TiS3 (titanium trisulphide) in P21/m, W atom occupying a Ti lattice site (W_Ti), sublattice concentration 1/8 / r2SCAN+D3(BJ) / lattice constant a: 4.964 Å / lattice constant b: 3.363 Å / lattice constant c: 8.850 Å / mean distance from the doped site to its 8 nearest neighbours: 2.496 Å / change in volume per atom: -0.497 %
MgLaIr2Ge2 in P-3m1 / r2SCAN meta-GGA / lattice constant a: 4.316 Å / lattice constant c: 7.010 Å
Mg2Si in Fm-3m, As substituting for Mg, 1 in 32 / r2SCAN meta-GGA / lattice constant a: 6.336 Å / mean distance from the doped site to its 4 nearest neighbours: 2.713 Å / change in volume per atom: -0.120 %
Si4CGe3 in Pmm2, P atom occupying a Si lattice site (P_Si) (site 8 of 8), 12.5% P doping / r2SCAN meta-GGA / lattice constant a: 3.713 Å / lattice constant b: 3.782 Å / lattice constant c: 20.89 Å / mean distance from the doped site to its 2 nearest neighbours: 2.062 Å / change in volume per atom: -0.085 %
corundum-type diindium trisulfide, Bi atom occupying an In lattice site (Bi_In), sublattice concentration 1/16 / r2SCAN meta-GGA / lattice constant a: 6.633 Å / lattice constant c: 17.82 Å / mean distance from the doped site to its 6 nearest neighbours: 2.775 Å / change in volume per atom: 1.497 %
Cd4ZnS4Te in I-4m2 / HSE06 hybrid DFT / lattice constant a: 4.191 Å / lattice constant c: 29.63 Å / density: 4.919 g/cm³ / mean distance to the nearest neighbour: 2.534 Å / shortest distance between two atoms: 2.410 Å
MgHg3SeTe3 in R3m, As atom occupying a Te lattice site (As_Te) (next to 1 Hg and 3 Mg), sublattice concentration 1/12 / r2SCAN meta-GGA / lattice constant a: 4.527 Å / lattice constant c: 44.54 Å / mean distance from the doped site to its 4 nearest neighbours: 2.548 Å / change in volume per atom: -1.845 %
FeCo2 in C2/m / DFT (PBEsol) / lattice constant a: 8.369 Å / lattice constant b: 3.918 Å / lattice constant c: 4.834 Å / density: 8.891 g/cm³ / mean distance to the nearest neighbour: 2.382 Å / β of the conventional cell: 125.0 °
CrPd9Ag2 in P4/mmm, Li substituting for Pd (site 1 of 4), 1 in 18 / DFT (PBEsol) (remark: not the ground state) / lattice constant a: 3.886 Å / lattice constant c: 11.60 Å / mean distance from the doped site to its 12 nearest neighbours: 2.664 Å / change in volume per atom: -0.752 %
LaCu2BiO2Se2 in P4mm, Sb atom occupying a Se lattice site (Sb_Se) (site 2 of 2), sublattice concentration 1/8 / r2SCAN meta-GGA / lattice constant a: 4.010 Å / lattice constant c: 9.004 Å / mean distance from the doped site to its 4 nearest neighbours: 2.560 Å / change in volume per atom: 2.003 %
Ta2MoAlN2 in P21/m, Zr atom occupying a Ta lattice site (Zr_Ta) (site 1 of 2), sublattice concentration 1/8 / r2SCAN meta-GGA / lattice constant a: 5.994 Å / lattice constant b: 3.116 Å / lattice constant c: 7.936 Å / mean distance from the doped site to its 5 nearest neighbours: 2.245 Å / change in volume per atom: 0.885 %
InGa3Al2As6 in C2, Zn atom occupying a Ga lattice site (Zn_Ga) (site 1 of 2), sublattice concentration 1/12 / r2SCAN meta-GGA / lattice constant a: 12.81 Å / lattice constant b: 5.752 Å / lattice constant c: 8.098 Å / mean distance from the doped site to its 4 nearest neighbours: 2.454 Å / change in volume per atom: -0.120 %
SrCa2ZnN in Pmmm, O substituting for N, 1 in 6 / r2SCAN meta-GGA / lattice constant a: 4.844 Å / lattice constant b: 4.856 Å / lattice constant c: 5.260 Å / mean distance from the doped site to its 6 nearest neighbours: 2.525 Å / change in volume per atom: -0.729 %
Cs2IrOCl5 in Cmcm / HSE06 hybrid DFT / lattice constant a: 7.210 Å / lattice constant b: 17.15 Å / lattice constant c: 8.769 Å / density: 3.990 g/cm³ / mean distance to the nearest neighbour: 2.506 Å / shortest distance between two atoms: 1.762 Å
SrTcO3 in C2/m / HSE06 hybrid DFT / lattice constant a: 12.60 Å / lattice constant b: 5.785 Å / lattice constant c: 4.240 Å
In3Ga4PAs6 in P1 / r2SCAN meta-GGA / lattice constant a: 4.117 Å / lattice constant b: 9.225 Å / lattice constant c: 10.08 Å
Al4PAsSb2 in R3m, Zn atom occupying an Al lattice site (Zn_Al) (next to 1 As and 3 P), sublattice concentration 1/16 / r2SCAN meta-GGA / lattice constant a: 4.131 Å / lattice constant c: 41.13 Å / mean distance from the doped site to its 4 nearest neighbours: 2.483 Å / change in volume per atom: -0.477 %
Zr2W2C3 in R-3m, Hf atom occupying a W lattice site (Hf_W), sublattice concentration 1/8 / r2SCAN meta-GGA / lattice constant a: 3.197 Å / lattice constant c: 30.58 Å / mean distance from the doped site to its 3 nearest neighbours: 2.222 Å / change in volume per atom: 1.769 %
ilmenite-type zinc metatitanate in R-3, Cd atom occupying a Zn lattice site (Cd_Zn), 25% Cd doping / HSE06 hybrid DFT / lattice constant a: 5.113 Å / lattice constant c: 14.14 Å / mean distance from the doped site to its 6 nearest neighbours: 2.285 Å / change in volume per atom: 3.474 %
PuPt5 in F-43m, Ni atom occupying a Pt lattice site (Ni_Pt) (6-fold site), sublattice concentration 1/20 / DFT (PBEsol) (remark: not the ground state; doubtful: a label or description may not fit the structure that was computed) / lattice constant a: 7.388 Å
Ga2AlP2Sb in Imm2 / HSE06 hybrid DFT / lattice constant a: 4.022 Å / lattice constant b: 12.06 Å / lattice constant c: 5.692 Å / density: 4.211 g/cm³ / mean distance to the nearest neighbour: 2.413 Å / shortest distance between two atoms: 2.374 Å
BiRuF6 in R-3 / r2SCAN meta-GGA / lattice constant a: 5.306 Å / lattice constant c: 14.88 Å
LiNb3O8 (lithium triniobate) in Cmcm / DFT (PBEsol) / lattice constant a: 3.804 Å / lattice constant b: 20.64 Å / lattice constant c: 8.805 Å
PdGeSe4 in P2/m / rVV10 / lattice constant a: 6.088 Å / lattice constant b: 3.730 Å / lattice constant c: 6.448 Å / density: 5.943 g/cm³ / mean distance to the nearest neighbour: 2.569 Å / β of the conventional cell: 109.2 °